First-principles data

Tl6SI2Cl2 (C2/m); r²SCAN+rVV10; formation energy -0.77 eV per atom
Ca3MgAg2 (P4/mmm); DFT-r2SCAN; formation energy -0.20 eV per atom
MoNi4Ru intermetallic (Cmcm); DFT-r2SCAN; formation energy 0.00 eV per atom
HfRhIrAl intermetallic (F-43m); DFT-r2SCAN; formation energy -1.06 eV per atom
C14H12F12I2N2 (P-1); r²SCAN+rVV10; formation energy -0.66 eV per atom
Hf2NbGe6 (C222); DFT-r2SCAN; formation energy -0.40 eV per atom
BaAg3 intermetallic (Pmmn); DFT-r2SCAN; formation energy -0.18 eV per atom
SiP2Se6 (R3); r²SCAN+rVV10; formation energy -0.20 eV per atom
SrCa3Sn4O12 (Pm); DFT-r2SCAN; formation energy -2.49 eV per atom
Cr2Mn (Cmcm); DFT-r2SCAN; formation energy 0.02 eV per atom
zirconium cobalt silicide Zr3Co6Si5 (Pmmn); DFT-r2SCAN; formation energy -0.69 eV per atom
barium platinum silicide BaPtSi2 (Cmcm); DFT-r2SCAN; formation energy -0.73 eV per atom
LaTiS3 (Pnma); DFT-r2SCAN; formation energy -2.06 eV per atom
lanthanum palladium platinum arsenide La2Pd3PtAs4 (P-4m2); DFT-r2SCAN; formation energy -1.00 eV per atom
Ce2PbH2 (I4/mmm); DFT-r2SCAN; formation energy -0.74 eV per atom
Mg5Pt6Cu intermetallic (Immm); DFT-r2SCAN; formation energy -0.80 eV per atom
Fe2Ni2Cu intermetallic (C2/m); DFT-r2SCAN; formation energy 0.00 eV per atom
K6Te2Se (Immm); r²SCAN+rVV10; formation energy -1.23 eV per atom
BaCd(CO3)2 (R-3); DFT-r2SCAN; formation energy -1.95 eV per atom
SrY12Co6 intermetallic (Im-3); DFT-r2SCAN; formation energy 0.01 eV per atom
Hf3V8Mo intermetallic (P3m1); DFT-r2SCAN; formation energy 0.01 eV per atom
barium strontium manganese sulfide BaSrMnS3 (Pnma); r²SCAN+rVV10; formation energy -2.03 eV per atom
AgRhO3 (Pmma); DFT-r2SCAN; formation energy -0.57 eV per atom
CuGaI3Br (P1); r²SCAN+rVV10; formation energy -0.52 eV per atom
C15H13CdN3O5S (P-1); r²SCAN+rVV10; formation energy -0.32 eV per atom
Ag(BF4)3 (R3c); DFT-r2SCAN; formation energy -2.48 eV per atom
lanthanum palladium germanide La2Pd2Ge (C2/c); DFT-r2SCAN; formation energy -0.91 eV per atom
Na2SnH2F8 (C2/m); DFT-r2SCAN; formation energy -2.55 eV per atom
yttrium gallium germanide Y3Ga3Ge (Imm2); DFT-r2SCAN; formation energy -0.80 eV per atom
strontium bismuth sulfide SrBi2S4 (Cmcm); r²SCAN+rVV10; formation energy -1.03 eV per atom
Li2WO4 (R-3); DFT-r2SCAN; formation energy -2.42 eV per atom [observed: formation enthalpy = -1603 kJ/mol]
strontium manganese molybdenum oxide Sr2MnMoO6 (I4/m); r²SCAN+U; formation energy -2.65 eV per atom